Simulation summary

According to DFT (r2SCAN), BaY<sub>2</sub>S<sub>2</sub> (I4/mmm, no. 139) has a formation energy of -1.5 eV per atom.